Computed values

## InGaZnO4 (amorphous, 6.9 surface OH per nm²), O atom (in ClMoO2; bonded to Mo; accepting an H bond from O; one of 2 alike) of the adsorbed product of the step O-H* + MoO2Cl2 → O-MoO2Cl* + HCl, coverage 0.86 per nm²
PBEsol ΔSCF on r2SCAN+rVV10 geometries results
remark: its lab check passed, but had no case like this; one small patch, and a learned potential made the glass; the surface is metastable, as it has a lower form; the product may have lower forms; less sure, as electrons probably drifted into a level that the hole pulls down
O 1s core-electron binding energy (CEBE) from the adsorbate-free substrate's vacuum level on a scale anchored to one measured line: 535.91 eV
O 1s core-level shift with respect to the substrate line: 1.26 eV

## Ir thermal ALD on Ir(111) with Ir(Me-amd)(CO)2 precursor and HCHO co-reactant, doses: 10 Pa for 2 s then 100 Pa for 10 s, with 5 s purges, Me-amd: N,N'-dimethylacetamidinate
a mean-field microkinetic model on r2SCAN+rVV10//rev-vdW-DF2 (worse than guessing on published processes) results
remark: this model missed its lab check; the model has no sink for the precursor's carbon, so any that stays limits growth; no growth of Ir, with solid C favoured; that may be false, as this functional puts deposition too far uphill
net areal density of Ir atoms added per cycle at 100 °C: 0.00 atoms/nm²

## dimer-reconstructed Si(100)-(2×1) surface with each dimer atom capped by one H, etch step F2(g) → F (on a further Si and a further Si) + F (on the site's own Si), with the surface's Si-Si parted (the first reaction of F2 near the Si-Si dimer bond of (*Ge)(*Si)(*SiH)SiH; Ge in place of one of the site's Si neighbours), 1.18 nm² cell
rev-vdW-DF2//r2SCAN+rVV10 results
remark: not checked against measurements
reactant adsorption energy before reaction (negative means binding): -0.11 eV
ΔE from the separated reactants to the product: -5.75 eV

## 4H-SiC (P63mc), Ni on Si's site, on the 2b site with 4 C neighbours at a mean 1.89 Å
r2SCAN results
μ_Ni in the PAW sphere at defect charge state q = 0: 1.04 μ_B
μ_Ni in the PAW sphere at defect charge state q = -1: 1.49 μ_B
μ_Ni in the PAW sphere at defect charge state q = -2: 1.29 μ_B

## an isolated pair of neutral Ar and V atoms, lowest electronic state found, head-on collision, by centre-of-mass energy
scalar-relativistic LDA results
remark: not checked against measurements
distance of closest approach r_0 at E = 1 eV: 1.942 Å
distance of closest approach r_0 at E = 3 eV: 1.755 Å
distance of closest approach r_0 at E = 10 eV: 1.502 Å
distance of closest approach r_0 at E = 30 eV: 1.232 Å
distance of closest approach r_0 at E = 100 eV: 0.930 Å
distance of closest approach r_0 at E = 300 eV: 0.707 Å

## gaseous CuO, name: copper monoxide
binary-encounter-Bethe (BEB) theory on Hartree-Fock orbitals with an ωB97M-V threshold results
remark: not checked against measurements; Hartree-Fock's electronic state may differ from DFT's
peak electron-impact TICS: 4.75 Å²
electron energy at the ionization cross section maximum: 120 eV

## Si-Si bond cleavage in SiH2(SiH3)-SiH3 (a cluster model of silicon) by NH2O⁻ in aqueous solution, 3 further explicit waters, etchant at 1 mol/L, associative path
PBE0-D3(BJ)/SMD//B3LYP-D4 results
remark: this method missed its lab check
Gibbs free energy barrier at 25 °C (largest rise from the reactants or any preceding minimum): 73.4 kJ/mol
log₁₀(k_TST/s⁻¹) per bond (25 °C, [etchant] = 1 M): -0.1

## gas-phase dissociative electron attachment e⁻ + YCp3 → YCp2⁻ + Cp
r2SCAN-D4//ωB97X-D3(BJ) results
remark: not checked against measurements
thermochemical threshold E_th(0 K): 3.41 eV

## dissociation of adsorbed AlI2 into adsorbed AlI and I on the Al/Sc-terminated Al3Sc(111) surface
harmonic transition-state theory on r2SCAN+rVV10//rev-vdW-DF2 results
remark: the same calculation in rev-vdW-DF2 missed its lab check on barriers
lg(k_fwd/s⁻¹) at 200 °C: 12.0
lg(k_fwd/s⁻¹) at 300 °C: 12.1
lg(k_fwd/s⁻¹) at 400 °C: 12.1
log10(k_rev/s⁻¹) at 300 °C, per site at unit coverages: 9.4

## amorphous SiO2 with 4.1 Si-CH3 groups/nm², C atom (in C2H4O; bonded to 3 H and C) of reacted MeCHO (turned into C3H7O (with CH3 from the slab, on Si)), coverage 0.69 per nm²
r2SCAN+rVV10 results
remark: one small patch, and a learned potential made the glass; other products may be lower
bonded C–H distance: 1.09 Å
C-C bond distance: 1.51 Å
vertical distance above the highest heavy atom of the adsorbate-free surface: 0.3 Å

## Al(Me-amd)I* → AlI* + Me-amd* on the Al/Rh-terminated RhAl(110) surface, Me-amd: N,N'-dimethylacetamidinate
harmonic transition-state theory on optB88-vdW//rev-vdW-DF2 results
remark: the same calculation in rev-vdW-DF2 missed its lab check on barriers; DFT didn't follow the whole path
log10(k_rev/s⁻¹) at 300 °C, per site at unit coverages: 11.8

## amorphous In-Ga-Zn-O (In:Ga:Zn = 1:3:6), O atom (neighbours Ga at 1.79 Å (which has 4 O), Zn at 1.89 Å (4 O), Zn at 1.97 Å (5 O)), defect-free, quenched sample 2, 1 eV broadening, energy scale calibrated to ZnO's measured peak
r2SCAN with half a core hole results
remark: such values missed their lab check; a learned potential made the glass
O K-edge XANES onset energy at σ = 0.25 Mb: 532.35 eV
center of mass of the O K-edge XAS spectrum between 528 and 548 eV: 539.03 eV
E_peak (O K-edge XAS, peak 1 of 2): 536.3 eV
O K-edge NEXAFS peak energy (2nd peak out of 2): 541.6 eV

## amorphous Si3N4 with 4.3 NH2 and 4.3 NH per nm², FC6H4NH2 adsorbed, 1.16 nm² cell
r2SCAN+rVV10 results
remark: one patch of a glass that a learned potential made; the reference surface relaxed to a lower form; the slab has a lower form
adsorption-induced change in cell dipole moment, positive with the positive end outward: -0.38 e Å
zero-point energy (ZPE) contribution to the adsorption energy: 0.04 eV
harmonic entropy change of adsorption, ΔS_ads(250 °C, 1 bar): -181 J/(mol K)

## SiI2(CH3)2 adsorbed on the Cu (111) facet
r2SCAN+rVV10//rev-vdW-DF2 results
remark: the same calculation in rev-vdW-DF2 missed its lab check on binding energies
ΔG_ads (harmonic approximation, 200 °C, 10 Pa): 0.30 eV
ΔG_ads (harmonic approximation, 300 °C, 10 Pa): 0.56 eV
ΔG_ads (harmonic approximation, 400 °C, 10 Pa): 0.81 eV

## an extra Cu atom in amorphous MgAl2O4, charge +1, mean over cells
HSE06 on r2SCAN geometries results
remark: not checked against measurements; a learned potential made the glass
diffusion barrier for 10 Å of travel starting at the global-minimum site: 1.64 eV

## rutile SnO2 (P42/mnm), N on O's site, charge +1, spin 1, about Cs symmetry
r2SCAN on HSE06 geometries results
remark: this charge is never the stable one
total spin-up minus spin-down population of the N atoms: 1.59 electrons
total spin-up minus spin-down population of the O atoms: 0.44 electrons
total spin-up minus spin-down population of the Sn atoms: -0.02 electrons

## aqueous cleavage of the Si-N bond of Si(NH2)2-NH in the ring Si(NH2)2NH(SiH2NH)2 (a cluster model of silicon nitride) by HF with H3O⁺, 3 further explicit waters, etchant at 1 mol/L, its parts already together, associative path
LC-ωPBE-D3(BJ)/SMD//B3LYP-D4 results
remark: this method missed its lab check; the change with temperature is unreliable; probably overstates the barrier, as another protonated group would leave first; another path, with a much lower barrier, may be taken instead; ωB97M-V's Si-N barriers are far below those from measured etch rates
log10 of the reaction rate per bond in 1/s from the Eyring equation at 80 °C with the preassociated etchant complex at 1 M: 8.7

## amorphous In-Ga-Zn-O (In:Ga:Zn = 3:1:2), Zn atom (bonded to 4 O at 1.90 to 2.02 Å), defect-free, quenched sample 2
LAK on r2SCAN geometries results
remark: such values missed their lab check; a learned potential made the glass; the sign means little, as η is near 1
⁶⁷Zn quadrupole coupling constant (C_Q): -14.9 MHz

## trigonal tellurium (P3121), arsenic in an interstitial position (As_{i})
HSE06 results
remark: a lower state may be missing; a charge may not be stable; a further charge may be stable; this method missed its lab check
maximum stable charge state: 3 e

## amorphous GaZnO_x (Ga/Zn = 1/5), Zn atom (bonded to 4 O; 3.93 Å from the defect) at an O vacancy holding one H (charge -1; as H on metal; the missing O was bonded to 2 Ga and 1 Zn; nearest metals Ga at 1.7 Å, Zn at 1.8 Å, Ga at 2.5 Å, Zn at 3.1 Å and Zn at 3.3 Å)
HSE06 on r2SCAN geometries results
remark: such values missed their lab check; a learned potential made the glass; metals trap two of the electrons, and in HSE06 such forms are almost never as stable as charge +1
⁶⁷Zn quadrupole coupling constant (C_Q): 27.1 MHz

## Hf-alloyed CaTiO3 perovskite with 7 Hf on the Ti sublattice per 8 formula units, one quasi-random cell, stress-free, space group P-1, pseudocubic axes a ≤ b ≤ c, single domain at 0 K and fixed strain
PBEsol results
remark: the same calculation in r2SCAN+rVV10 missed its lab check; r2SCAN+rVV10 overestimates undoped CaTiO3's permittivity
Tr(ε_static)/3: 45.7
static k-value in the a direction: 59.5
static permittivity in the b direction: 38.8
static dielectric constant along c: 38.7

## reaction NiF2(a) → NiF(a) + F(a) on δ-Ni2Si(100), Ni termination, b < a < c axis convention
RPBE//rev-vdW-DF2 results
remark: this method puts whole depositions too far uphill; a pose with a barely broken bond is lower
reaction energy at infinite separation of the adsorbed species: -0.65 eV

## bare Ru(0001), surface Ru atom (bonded to 9 Ru, and to C of the adsorbate; level with the adsorbate-free surface's top heavy atom; one of 3 alike) beside reacted ZnMe2 (split into CH3Zn (on Ru) and CH3 (on Ru)), coverage 0.99 per nm²
PBEsol ΔSCF on r2SCAN+rVV10 geometries results
remark: its lab check passed, but had no case like this; other products may be lower
Ru 3d5/2 core-level binding energy relative to E_F (calibrated against one experimental peak): 279.81 eV
Ru 3d5/2 core-level shift with respect to the substrate line: -0.19 eV

## gas-phase reaction Si(NEt2)(OMe)3 → Si(NEt2)(OMe)2 + OMe
ωB97M-V//PBE0-D3(BJ) results
remark: not checked against measurements
reaction enthalpy for bond cleavage at 298 K: 514.3 kJ/mol
Δ_rG (298 K, 1 bar): 459 kJ/mol
Δ_rG (500 K, 1 bar): 421 kJ/mol
Δ_rG (700 K, 1 bar): 383 kJ/mol